Calculated properties

HSE06 on r2SCAN geometries gives an O atom (neighbours Ga at 1.82 Å (which has 3 O), Ga at 1.84 Å (4 O), Zn at 1.99 Å (4 O); 3.02 Å from the defect) at an O vacancy (charge +1; the missing O was bonded to 1 In, 1 Ga and 1 Zn; nearest metals Zn at 1.7 Å, Ga at 2.1 Å, In at 2.5 Å, Ga at 3.2 Å and Ga at 3.5 Å) in a-InGaZnO₄ (cooling rate 270 K/ps) (remark: not checked against measurements; a learned potential made the glass; this form is never the stable one in HSE06) a ¹⁷O Fermi contact term of -19.0 MHz, a ¹⁷O hyperfine principal value (smallest in magnitude) of -7.5 MHz, a principal ¹⁷O HFCC (middle in magnitude) of -8.0 MHz and a largest-magnitude principal value of the ¹⁷O hyperfine tensor of -41.6 MHz.